DFT results

With r2SCAN+rVV10, we obtain for the reaction NH2N(CH3)2(g) → NH2* + N(CH3)2* (dissociative adsorption; NH2 goes to the N atom and N(CH3)2 to the Ga atom) at two top atoms that face each other across a trough (bare Ga and bare N) on unpassivated clean GaN(10$\bar{1}$0) surface (surface supercell of 1.32 nm²) a N-N distance at the transition state (a bond that the reaction forms) of 1.91 Å, a N-Ga distance at the transition state (a bond that the reaction forms) of 1.98 Å, a N-N distance at the transition state (a bond that the reaction breaks) of 2.05 Å and a lower bound on the transition state's imaginary frequency of 383 cm-1.